CaBiSe3 in #12 by r²SCAN => electron effective mass 0.27 m_e
CuAgHgSiTe4 in #82 by mBJ => electron effective mass 0.09 m_e
Hg2Mg3S4Se in #160 by PBEsol (remark: without LO-TO splitting) => highest zone-center phonon 360 cm-1
Ta2NiAl3 in #194, P = 5 GPa by HSE06 => theoretical band gap 0.00 eV
Li3LuAs2 in #164 by r²SCAN => electron effective mass 0.33 m_e
In3TeSeS in #156 by TM (remark: doubtful) => density of states within about 0.2 eV of the Fermi level 0.435 states/eV per atom
Rb2PdF3Cl in #38, constrained to the K2PdF3Cl lattice by HSE06 => theoretical band gap 3.55 eV
PbSnSSe in #10, (010)-plane biaxial strain: +1.6% by MACE-MPA-0 (machine-learned potential) => energy relative to the unstrained cell 3.490 meV/atom, mean in-plane stress, positive in tension 1.244 GPa
Hf3TiCN3 in #38 by r²SCAN => density of states within about 0.2 eV of the Fermi level 0.298 states/eV per atom
WPt5 in #189 by r²SCAN => lowest optical phonon at the zone centre (negative if imaginary) 73.50 cm⁻¹
Fr2RbH3 in #139 by revTPSS => hole mass (harmonic mean over directions) 0.713 m_e
SrCaLi2P2 in #164 by HSE06 => theoretical smallest direct gap 2.228 eV
Ag5Mg in R32 by HSE03 => volume 17.9 Å³/atom
K2TiRuO6 in #225 by r²SCAN => density of states within about 0.2 eV of the Fermi level 0.457 states/eV per atom
AgCoS2 in C2/m by PBEsol (remark: doubtful: it relaxed to a cell whose proportions differ from the given one's by over 8%) => shear modulus (Hill average) 33.84 GPa, Young's modulus (Hill average) 91.99 GPa, highest zone-centre vibration of the computed cell 412.1 cm⁻¹, Poisson's ratio (Hill average) 0.359
Cu3SbTe3S in #160 by SevenNet-0 (machine-learned potential) => shear modulus (Hill average) 4.58 GPa, Young's modulus (Hill average) 13.27 GPa, highest zone-centre vibration of the computed cell 266.0 cm⁻¹, energy of mixing from Cu3SbS4 and Cu3SbTe4 in the P-43m structure 8.688 meV/atom, Poisson's ratio (Hill average) 0.448, longitudinal speed of sound in a polycrystal 2.918 km/s